Calculated properties

According to r2SCAN+SOC, Lu substituting for Sc (10-fold site) in Sc3Pd2 (R-3) (1 in 18) has a density of states within about 0.4 eV of the Fermi level of 1.000 states/eV per atom. According to SevenNet-l3i5+D3(BJ) (machine-learned potential), Zr$_{3}$ThN$_{4}$I$_{4}$ (I4mm, tetragonal) has an energy of formation of -1.7 eV per atom. According to AM05, Re substituting for Mn in Mn3Al10 (P63/mmc) (1 in 6) has a density of states within about 0.4 eV of the Fermi level of 0.521 states/eV per atom, a spin polarisation near the Fermi level of 8.80 %, a net spin moment of the cell of 4.192 μB and a largest spin moment on one atom of 1.195 μB. According to HSEsol, a (001)-oriented surface of SnRh$_{8}$ (I4/mmm, tetragonal) (5.8 Å film) (remark: doubtful: it includes the strain energy of another functional's geometry) has a surface energy of 2.5 J/m². According to r2SCAN+D3(BJ), a neutral molybdenum vacancy (6-fold site) in V$_{2}$Mo$_{2}$S$_{7}$Te (P3m1, trigonal) (36-atom cell) has a density of states within about 0.4 eV of the Fermi level of 0.332 states/eV per atom, a spin polarisation near the Fermi level of -22.73 %, a net spin moment of the cell of 5.718 μB and a largest spin moment on one atom of 0.988 μB. According to DFT (LDA), neutral selenium on the tellurium site (site 1 of 2) in Hf$_{5}$S$_{5}$Se$_{3}$Te$_{2}$ (Cm, monoclinic) (30-atom cell, from the pure elements) (remark: doubtful: it includes the strain energy of another functional's geometry) has a defect formation energy of -0.7 eV. According to DFT-HSE06, Sn$_{2}$CuAu$_{7}$Ag (Cm, monoclinic) has a calculated band gap of 0.0 eV. At the DFT-r2SCAN level, neutral tin on the platinum site in Pt$_{2}$SnNbS$_{8}$ (C2/m, monoclinic) (24-atom cell) (remark: doubtful: the cells may differ in a second way, such as a distortion that only some of them made, so their differences needn't come from the stated change) shows a density of states within about 0.4 eV of the Fermi level of 0.191 states/eV per atom.